DFT results

| Crystal | Symmetry | System | Functional | Result |
|---|---|---|---|---|
| Pb5Sn2Se2Te5 | R3m | at 3 GPa | AK13 | theoretical band gap E$_g$ 1.00 eV |
| tetragonal NiRh$_6$Co | I4/mmm, No. 139 | using the CoRh$_6$Pt cell parameters | HISS | theoretical band gap E$_g$ 0.00 eV |
| TaNb4VC3 | Cm | - | r2SCAN | volume per atom 13.5 A^3/atom |
| monoclinic Ti$_2$CN | C2/m, No. 12 | -3% uniaxial strain parallel to [100] | CHGNet 0.3.0 (machine-learned potential) | volume per atom 9.8 A^3/atom |
| trigonal ordered GaTe$_{0.5}$S$_{0.5}$ | P$\bar{3}$m1, No. 164 | -1.6% uniaxial strain parallel to [1$\bar{1}$00] | BEEF-vdW | volume per atom 28.4 A^3/atom |
| tetragonal HgPd$_6$Pt | P4/mmm, No. 123 | - | PBEsol | D(E) averaged from about 0.2 eV below to about 0.2 eV above E$_F$ 1.625 states/eV per atom |
| trigonal IrSr$_6$O | P$\bar{3}$1m, No. 162 | -0.8% uniaxial strain parallel to [0001] | r2SCAN+SOC | volume per atom 40.1 A^3/atom |
| tetragonal TiOF (titanium(III) oxyfluoride) | P4$_1$2$_1$2, No. 92 | using the VOF cell parameters | OFR2 | net magnetization 0.33 μB/atom |